[PBEsol] KHSe (space group P2₁/m, monoclinic): lowest optical phonon at the zone centre (negative if imaginary) = 39.60 cm⁻¹, mean electronic relative permittivity = 3.374, long-wavelength refractive index (mean over directions) = 1.837
[PBEsol] V₂ZnO₆ (space group C2/m, monoclinic), constrained to the CdV₂O₆ lattice: lowest optical phonon at the zone centre (negative if imaginary) = 101.1 cm⁻¹, mean electronic relative permittivity = 5.851, long-wavelength refractive index (mean over directions) = 2.419
[PBEsol] AgSrAs (space group P6̄m2, hexagonal): lowest optical phonon at the zone centre (negative if imaginary) = 72.54 cm⁻¹
[r²SCAN+rVV10] C₅FeS₅ (space group C2/c, monoclinic), under 2 GPa pressure: lowest optical phonon at the zone centre (negative if imaginary) = 30.70 cm⁻¹
[CHGNet 0.3.0 (machine-learned potential)] TaNi₂LuO₆ (space group R3, rhombohedral): lowest optical phonon at the zone centre (negative if imaginary) = 102.4 cm⁻¹
[PBEsol] Ti₄N₂O₅ (space group I4cm, tetragonal), constrained to the Zr₄N₂O₅ lattice: lowest optical phonon at the zone centre (negative if imaginary) = -87.91 cm⁻¹
[r2SCAN] potarite (HgPd) (space group P4/mmm, tetragonal), shear strain of +4.5% between the [100] and [001] directions: lowest optical phonon at the zone centre (negative if imaginary) = 107.8 cm⁻¹
[rVV10] SnTiS₂Se₂ (space group P3̄m1, trigonal): lowest optical phonon at the zone centre (negative if imaginary) = -64.09 cm⁻¹
[PET-MAD-S 1.6+D3(BJ) (machine-learned potential)] GaSrSiH (space group P3m1, trigonal), -1.2% (101̄0) biaxial strain: lowest optical phonon at the zone centre (negative if imaginary) = 135.4 cm⁻¹
[SevenNet-l3i5 (machine-learned potential)] NiPdPtFe (space group I4̄m2, tetragonal): lowest optical phonon at the zone centre (negative if imaginary) = 83.74 cm⁻¹
[PBEsol] Cu5Al6 (space group Immm): lowest optical phonon at the zone centre (negative if imaginary) = 59.02 cm⁻¹
[MACE-MPA-0 (machine-learned potential)] Al₃Zr₂Hf₂ (space group P6/mmm, hexagonal): lowest optical phonon at the zone centre (negative if imaginary) = 56.73 cm⁻¹